ωB97M-V/SMD//B3LYP-D4 run on Si-Si bond cleavage in Si(SiH3)F2-SiH3 (a cluster model of silicon) by HF in aqueous solution, no further explicit waters, etchant at 1 mol/L, direct path with no adduct (remark: this method missed its lab check) finished: Gibbs energy barrier at 25 °C (largest rise from the reactants or any minimum reached first) = 164.1 kJ/mol, log10 of the Eyring rate per bond in s⁻¹ (25 °C, 1 mol/L of etchant) = -16.0, log10 of the second-order Eyring rate constant per bond in L mol⁻¹ s⁻¹ (25 °C, dilute limit) = -16.0